GeSi8C (Cm); DFT (LDA); N(E) within ~0.4 eV of E_F 0.096 states/eV per atom
Ru3Pt2Ni (Cm); SevenNet-l3i5 (machine-learned potential); lowest zone-center optical phonon frequency (negative if imaginary) 61.98 cm-1